Calculated properties

Calculations on Cs2GeF6 (P-3m1) with PBEsol yield an average high-frequency dielectric constant of 2.293, a long-wavelength index of refraction (isotropic average) of 1.514 and an extraordinary minus ordinary refractive index of -0.025.
Calculations on a neutral native nickel interstitial (Niᵢ) in MoNiP₂ (P6₃/mmc) (32-atom cell, from the pure elements) with PBE (remark: doubtful: it includes the strain energy of another functional's geometry) yield a defect formation enthalpy ΔHf of 1.56 eV.
Calculations on the (112̄0) face of magnesium germanium nitride (P3m1) (4.8 Å film) with PBE+D3 (remark: doubtful: it includes the strain energy of another functional's geometry) yield an E_surf of 1.59 J/m^2.
With PET-OMAD-S (machine-learned potential), we obtain for Bi substituting for Ge (next to 4 Ge) in Ge2Si (I-4m2) (1 in 20) a ΔE_sub of 1.17 eV.
Calculations on RuSSb (P2₁/c) with LDA (remark: doubtful: it includes the strain energy of another functional's geometry) yield a formation energy from the elements of -0.59 eV atom⁻¹.
With PBE+D3(BJ), we obtain for a sheet of Sn2S3Se (Pmc21) (2 layers) an average nearest-neighbour interatomic distance of 2.607 Å, a vertical distance between the top and bottom atoms of 9.011 Å and an avg. interlayer spacing of 5.901 Å.
Calculations on a sheet of SnGeSe2 (P21/m) (1 layer) with LDA yield an electron affinity of 4.26 eV.
With MACE-MPA-0 (machine-learned potential), we obtain for a neutral tellurium monovacancy (V_Te) (site 2 of 6) in Mo₂SeTe₃ (P3m1) (36-atom cell, from the pure elements) (remark: doubtful: it includes the strain energy of another functional's geometry) a defect formation enthalpy ΔHf of 2.03 eV.
Calculations on CaO₆SrTi₂ (I4̄2m) with PBE yield a computed bandgap of 2.14 eV.
When Ir (Fm-3m) is measured, the work function is 5.3 eV (polycrystal, Richardson value with fitted prefactor, thermionic emission). With r2SCAN, we obtain for the (0001) face of hcp iridium (P6₃/mmc) (11.1 Å film) an E_vac − EF of 5.64 eV.
With r²SCAN+D3(BJ), we obtain for MoSe₄W (Pmma) a lattice parameter a of 13.04 Å, a cell parameter along the b axis of 3.301 Å, a c of 5.719 Å, a density of 8.037 g/cm³, an average nearest-neighbour interatomic distance of 2.526 Å and an avg. interlayer spacing of 6.519 Å.
With r2SCAN, we obtain for a slab model of the (110) surface of CoFe (about 10 Å thick) a net magnetization of 2.38 Bohr magnetons per atom.
Calculations on a sheet of LiBiCl4 (C2/m) (2 layers) with r²SCAN+D3(BJ) yield a computed bandgap of 3.27 eV.
Calculations on neutral zinc on the mercury site (Zn_Hg) (next to 4 S) in Hg₂S₄SeZn₃ (Cm) (30-atom cell, from the pure elements) with PBE (remark: doubtful: it includes the strain energy of another functional's geometry) yield a defect formation enthalpy ΔHf of -1.64 eV.
Calculations on the (11-20) surface of Tl3Br2I (P-6m2) (9.1 Å film) with PBEsol yield an E_surf of 0.13 J/m^2.
Calculations on IPTi (P3m1) with HSE06 yield a computed bandgap of 1.24 eV.